Calculated properties

crystal & system & method & remark & energy to remove one atom from the cluster as an isolated adatom [eV] \\
\hline
a 4-atom Mo cluster on bare β-Si3N4(0001) & lowest form found, unreacted with the surface & r2SCAN+rVV10 & this method missed its lab check; an atom lies within the surface; includes a change of depth between the clusters; the intact adatom is only metastable; the surface is metastable, as it has a lower form & -0.56 \\